Computed values

We ran AM05 on a Sb-for-Co substitution (Sb<sub>Co</sub>) in C15 TiCo<sub>2</sub> [No. 227] (substituted fraction x = 1/16) and found that its N(E) within ~0.4 eV of E<sub>F</sub> is 1.391 states/eV per atom.
When IrPtNi<sub>2</sub>Al<sub>4</sub> [No. 12] is calculated with r2SCAN meta-GGA, the N(E) within ~0.4 eV of E<sub>F</sub> is 0.429 states/eV per atom.
We ran DFT (PBEsol) on an In-for-Al substitution (In<sub>Al</sub>) in Ta<sub>5</sub>Al<sub>3</sub>C [No. 162] (substituted fraction x = 1/18) and found that its N(E) within ~0.4 eV of E<sub>F</sub> is 0.422 states/eV per atom.
When Sc<sub>4</sub>Nb<sub>6</sub>Ge<sub>5</sub>As [No. 38] (far configuration) is calculated with DFT (PBEsol), the N(E) within ~0.4 eV of E<sub>F</sub> is 0.546 states/eV per atom and the pair interaction energy E<sub>int</sub> (negative values indicate attraction) is 0.004 eV.
When a Ni-for-Co substitution (Ni<sub>Co</sub>) in CoPdP [No. 129] (substituted fraction x = 1/8) is calculated with AM05, the N(E) within ~0.4 eV of E<sub>F</sub> is 0.352 states/eV per atom.
We ran OFR2 on TiNb<sub>4</sub>TaC<sub>6</sub> [No. 1] and found that its N(E) within ~0.4 eV of E<sub>F</sub> is 0.342 states/eV per atom.
When an Al-for-As substitution (Al<sub>As</sub>) in ScPd<sub>5</sub>As [No. 123] (substituted fraction x = 1/4) is calculated with r2SCAN+rVV10+SOC, the N(E) within ~0.4 eV of E<sub>F</sub> is 0.191 states/eV per atom.
When Sr<sub>3</sub>Cu<sub>3</sub>Zn<sub>8</sub> [No. 71] is calculated with DFT-LDA, the N(E) within ~0.4 eV of E<sub>F</sub> is 0.455 states/eV per atom.
We ran DFT (PBEsol) on Sn substituting for Ti in CuTi2Te4 [I41/amd] (1 in 8) and found that its N(E) within ~0.4 eV of E<sub>F</sub> is 0.577 states/eV per atom, its total spin magnetic moment of the cell is 0.000 Bohr magnetons and its maximum site-projected spin moment is 0.000 Bohr magnetons.
When a Cd-for-Ta substitution (Cd<sub>Ta</sub>) (site 1 of 2) in 6R-TaSe<sub>2</sub> [No. 160] (substituted fraction x = 1/8) is calculated with HSE06 hybrid DFT (remark: doubtful: the cells may differ in a second way, such as a distortion that only some of them made, so their differences needn't come from the stated change), the N(E) within ~0.4 eV of E<sub>F</sub> is 0.358 states/eV per atom.
We ran BEEF-vdW on Ta<sub>8</sub>Ru [No. 139] and found that its N(E) within ~0.4 eV of E<sub>F</sub> is 0.982 states/eV per atom.
When a neutral Hf-on-Rh antisite (site 1 of 2) in HfNbRh6 [P4/mmm] (32-atom cell) is calculated with DFT (PBEsol), the N(E) within ~0.4 eV of E<sub>F</sub> is 0.703 states/eV per atom.